PBE+D4 predicts that Bi3SbS4Br4 (Pm) (remark: doubtful: it includes the strain energy of another functional's geometry) has an energy of mixing from SbSBr and BiSBr in the Pnma structure of 0.74 meV/atom.

r²SCAN+D3(BJ) predicts that monoclinic BiSb3S4Br4 (Pm, #6) (remark: doubtful: it includes the strain energy of another functional's geometry) has an energy of mixing from SbSBr and BiSBr in the Pnma structure of 0.902 meV/atom.